When Li2AgPtF8 (lithium silver platinum fluoride) (space group Cmmm, no. 65) is calculated with r2SCAN shifted to the HSE06 gap, the n (E ∥ a, λ = 589 nm) is 2.12, the refractive index along the b axis at 589 nm is 1.61 and the refractive index n in the crystallographic c direction at λ = 589 nm is 1.83.